Computed values

According to RPBE, Mo diffusion along the (20-21)[1-210] symmetric tilt grain boundary in hcp Ru (remark: the same calculation in r2SCAN missed its lab check) has an energy difference between substitutional Mo and the most stable state of Mo there of 0.00 eV and a relative energy of the substitutional Mo–vacancy pair on Ru sites, referenced to the most stable Mo state there of 1.65 eV. According to RPBE, Mo diffusion along the Σ11 (113)[1-10] symmetric tilt grain boundary in fcc Rh (remark: the same calculation in r2SCAN missed its lab check) has an energy difference between substitutional Mo and the most stable state of Mo there of 0.00 eV and a relative energy of the substitutional Mo–vacancy pair on Rh sites, referenced to the most stable Mo state there of 1.37 eV.